- Zr6ON2 (Pnnm), (213) surface: r2SCAN surface energy γ 2.0 J m⁻²
- AgV5 (P4/nmm), (001) facet: r2SCAN surface energy γ 1.1 J m⁻²
- Co8Nb5Ti3Li3Si8 (Amm2), (010) facet, treated as non-magnetic: r2SCAN surface energy γ 2.8 J m⁻²
- Zn2Mg2LiNa3F12 (I4_1/acd), (100) facet: r2SCAN surface energy γ 0.6 J m⁻²
- Au2Ag (P-3m1), (10-10) facet: r2SCAN surface energy γ 1.0 J m⁻²
- Y2Ba3Si3O12 (Ia-3d), (100) facet: r2SCAN (remark: may be polar) surface energy γ 1.5 J m⁻²
- sodium peroxide (P-62m), (11-20) facet: r2SCAN+rVV10 surface energy γ 0.7 J m⁻²
- PtK4O5 (C2), (11-1) facet: r2SCAN (remark: perhaps lowered by a distortion) surface energy γ 0.3 J m⁻²
- LaBN2 (P-1), (1-10) surface: r2SCAN surface energy γ 1.1 J m⁻²
- AgNaKSbS4 (I-4), (301) facet: r2SCAN+rVV10 surface energy γ 0.4 J m⁻²
- Pd6Ac2Si (Pmmn), (120) facet: LDA surface energy γ 1.4 J m⁻²
- Ti2TaN3 (P63/mmc), (10-11) surface: r2SCAN surface energy γ 2.3 J m⁻²